DFT results

Crystal  Space group  Method  Result
Mo2NaF7  Fm-3m  hybrid DFT (HSE06)  calculated smallest direct gap 3.33 eV; density 4.27 g/cc
BiLuBa2O6  I4/m  hybrid DFT (HSE06)  calculated smallest direct gap 3.48 eV